DFT results

monoclinic La2TaNbO8 [P2], +0.75% shear strain between [100] and [010]; HSE06; calculated direct band gap: 5.375 eV; hole effective mass mh* harmonically averaged over directions: 1.777 m_e; strain energy per atom: 0.139 meV atom⁻¹; τ: 0.431 GPa
LiTaTe2 [P63/mmc]; r²SCAN; θD from elastic constants: 247.7 K
tetragonal HfPd2In [P4/mmm], +1.6% biaxial strain in the (001) plane, other dimensions held; r2SCAN+SOC; electronic density of states near the Fermi level (within about 0.2 eV): 0.477 states/eV per atom; average Fermi velocity: 4.178 10⁵ m/s; strain energy per atom: 8.543 meV atom⁻¹; ⟨σ∥⟩ (tension positive): 4.518 GPa
monoclinic VRe [P21/m]; r²SCAN; mean atomic volume: 13.9 Å³ per atom
trigonal Hf3Si2N [P-3m1]; PBEsol+D3(BJ)-ATM; electronic density of states near the Fermi level (within about 0.2 eV): 0.418 states/eV per atom
Sr2Cu2ZrSe5 [C2/m], +1.5% uniaxial strain along [010]; HSE06; calculated direct band gap: 0.927 eV
Mn6GaSn [P4/mmm]; MACE-MPA-0 (machine-learned potential) (remark: not the ground state); ΔEf: 0.02 eV atom⁻¹
ZnAu2Ga [P63/mmc], on the lattice of MgAu2Ga; PBEsol; electronic density of states near the Fermi level (within about 0.2 eV): 0.203 states/eV per atom